Simulation summary

When rhombohedral As2 Pd4 Tl1 in R-3m is calculated with r2SCAN meta-GGA, the crystal density is 9.55 g/cm^3, the ΔE vs. competing phases is 100 meV per atom, the cohesive energy of the solid is 3.71 eV/atom and the electronic DOS g(EF) is 0.50 per eV per atom.